When GaSc2SbSeTe5 [Pm] is calculated with PBE+SOC (remark: doubtful: it includes the strain energy of another functional's geometry), the ΔE<sub>mix</sub> vs. Pm GaSb<sub>3</sub>SeTe<sub>5</sub> and Pm GaSc<sub>3</sub>SeTe<sub>5</sub> is -3.010 meV per atom.